Simulation summary

## Tl2Ba2Mg11Sb2F34 in P-1, No. 2
r2SCAN results
ε∞ (r2SCAN): 2.34

## KNaTa2O6 in R3, No. 146
r2SCAN results
ε∞ (r2SCAN): 4.77

## InS in Cmce, No. 64
r2SCAN results
ε∞ (r2SCAN): 10.16

## WO3 in Fd-3m
r2SCAN results
ε∞ (r2SCAN): 5.34
experiment: WO3 (P21/c): electronic permittivity = 5 (300 K)

## HgZnBe2Te4 in Pmm2, No. 25
r2SCAN results
ε∞ (r2SCAN): 8.36

## Cs2Te2S in Cc, No. 9
r2SCAN results
ε∞ (r2SCAN): 6.27

## chalcopyrite LiGaTe2 in I-42d
r2SCAN results
ε∞ (r2SCAN): 6.66

## NaCuAl2Te4 in I-42m, No. 121
r2SCAN results
ε∞ (r2SCAN): 6.79

## Cd3TeO6 in R-3
r2SCAN results
ε∞ (r2SCAN): 4.10

## Cs2Ga2O(AsO4)2 in P-1, No. 2
r2SCAN results
ε∞ (r2SCAN): 2.70

## Al4Sb3As in P-43m
r2SCAN results
ε∞ (r2SCAN): 9.79

## ZnGaGeN3 in Cm, No. 8
r2SCAN results
ε∞ (r2SCAN): 5.66

## SiAs4S4 in I-4, No. 82
r2SCAN results
ε∞ (r2SCAN): 6.77

## CaMgSi2O6 diopside
r2SCAN results
ε∞ (r2SCAN): 2.85

## MgO
r2SCAN results
ε∞ (r2SCAN): 2.99
experiment: electronic permittivity = 2.95 (NaCl type, infrared reflectivity oscillator fit)

## Mg2SeS in R-3m
r2SCAN results
ε∞ (r2SCAN): 5.33

## CuAlS2 in Pna21
r2SCAN results
ε∞ (r2SCAN): 5.97

## colquiriite LiCaAlF6
r2SCAN results
ε∞ (r2SCAN): 1.99

## Li2BeNb4O8 in R-3m, No. 166
r2SCAN results
ε∞ (r2SCAN): 8.43

## O3-NaScO2
r2SCAN results
ε∞ (r2SCAN): 3.56

## wurtzite GaAs
r2SCAN results
ε∞ (r2SCAN): 11.07
experiment: GaAs (F-43m): electronic permittivity = 10.9 (used at 9-11 um)

## NaGeB3 in R-3m, No. 166
r2SCAN results
ε∞ (r2SCAN): 7.13

## InGeTaO6 in P42nm, No. 102
r2SCAN results
ε∞ (r2SCAN): 4.52

## Rb2TaNbO6 in I4mm, No. 107
r2SCAN results
ε∞ (r2SCAN): 4.77

## GaAsO4 in Cmmm
r2SCAN results
ε∞ (r2SCAN): 4.16

## c-Zr3N4
r2SCAN results
ε∞ (r2SCAN): 11.26

## Cs3SbF6 in R3, No. 146
r2SCAN results
ε∞ (r2SCAN): 2.41

## pyrite-type MgSe2
r2SCAN results
ε∞ (r2SCAN): 6.43

## HgBeTe2 in I-42d, No. 122
r2SCAN results
ε∞ (r2SCAN): 9.48

## BeP2 in P21/c, No. 14
r2SCAN results
ε∞ (r2SCAN): 8.52

## Cs2PbCdBr3Cl3 in R3, No. 146
r2SCAN results
ε∞ (r2SCAN): 3.59

## tolovkite (IrSbS) in P213
r2SCAN results
ε∞ (r2SCAN): 14.47